Computed values

We ran HSEsol on the tetragonal Ni2Nb(001) surface (No. 139) (d_slab = 11.7 Å) (remark: doubtful: it includes the strain energy of another functional's geometry) and found that its surface formation energy is 2.83 J/m².
We ran DFT (r2SCAN) on the orthorhombic ZnCo6Ti5(001) surface (No. 71) (d_slab = 12.4 Å) (remark: doubtful) and found that its density of states within about 0.2 eV of the Fermi energy is 0.599 states/eV per atom, its spin polarisation of the electronic states near the Fermi level is 16.95 % and its largest on-site spin moment is 1.212 μB.
When Mo5Ir4Ni (P4/mmm) is calculated with DFT (PBEsol), the theoretical band-gap energy is 0.00 eV.
When Hf substituting for Y in B2 YIn (Pm-3m) (1 in 16) is calculated with DFT (PBEsol), the energy of substitution is 1.28 eV.
When Zr6Se3S (Amm2) is calculated with PET-MAD-S 1.6 (machine-learned potential), the shear sound speed (polycrystalline) is 2.574 km/s and the θD from elastic constants is 306.1 K.
We ran HISS on a (100) thin film of SrB2C2 (film thickness ca. 8 Å, Miller indices {110} referred to the underlying tetragonal lattice) and found that its theoretical direct band gap is 2.362 eV.
We ran hybrid DFT (HSE06) on Ti5Nb5Si6 (Amm2) and found that its density of states within about 0.4 eV of the Fermi energy is 0.534 states/eV per atom.
We ran DFT (r2SCAN) on a neutral Ir-on-Ti antisite in Ti2Ir9Ni (P4/mmm) (48-atom cell, from the pure elements) and found that its ΔEf is 3.12 eV.